CaCrRh2 [P4/mmm] was studied in DFT-LDA, where its V/N equals 15.2 Å³/atom.
Within HSE06+D3, HgBr (mercury(I) bromide) [I4/mmm] (keeping the HgCl lattice) is found to have an average electron effective mass of 0.29 mₑ.